According to r2SCAN+rVV10, C₂TaZr [R3̄m] has a work of adhesion to Ni(111) by r2SCAN+rVV10 of 3.21 J/m², an energy of the interface with Ni(111) by r2SCAN+rVV10 of 1.24 J/m² and a wetting ratio with Ni(111) by r2SCAN+rVV10 of 0.65.
At the r2SCAN+rVV10 level, Ba₆Ga₂O₁₀ [I4/m] (partner: Ni(111)) shows a work of adhesion to Ni(111) by r2SCAN+rVV10 of 1.34 J/m².